Task: estimate the r²SCAN result for GdCu2Ge2 (I4/mmm).
Answer: volume 16.9 Å^3/atom

Task: estimate the HSE06+D3 result for K4Os2TaNbO12 (I41/amd).
Answer: volume 11.9 Å^3/atom

Task: estimate the r²SCAN result for GdNi2S (Pnma).
Answer: volume 16.2 Å^3/atom

Q: What does HSEsol give for Rb2AgPtBr6 (P-1)?
A: The volume is 29.8 Å^3/atom.

Q: What does r2SCANh give for Li2BaSnS4 (I-42m)?
A: The volume is 23.9 Å^3/atom.

Q: What does r²SCAN give for Th2Ru3Ga (R-3m)?
A: The volume is 18.8 Å^3/atom.

Task: estimate the r²SCAN result for AuTl (P63/mmc).
Answer: volume 24.2 Å^3/atom

Q: What does r²SCAN give for Zr2Mn3Si (R-3m)?
A: The volume is 15.8 Å^3/atom.

Q: What does r2SCAN+rVV10 give for HgCdTe2 (I-42d)?
A: The volume is 34.7 Å^3/atom.

Task: estimate the r2SCAN+U result for Ni2PtO4 (Imma).
Answer: volume 11.0 Å^3/atom

Task: estimate the r2SCAN+U result for NaCoF4 (P21/c).
Answer: volume 11.9 Å^3/atom

Task: estimate the r²SCAN result for K2TlVS4 (I-42m).
Answer: volume 27.6 Å^3/atom